## tetragonal Mg6ZnSn [P4/mmm]
r2SCAN results
ρλ product along the least favorable axis: 11.6 ×10⁻¹⁶ Ω m²

## tetragonal SrRh2InGe [P4/nmm]
r2SCAN results
remark: metallic, and in good metals electrons carry most of the heat
Pugh's ratio B/G: 2.71
compressional wave velocity: 4.52 km/s
transverse speed of sound: 2.25 km/s
average sound speed v_avg: 2.52 km/s
ΘD: 276 K
minimum lattice contribution to the thermal conductivity: 0.68 W m⁻¹ K⁻¹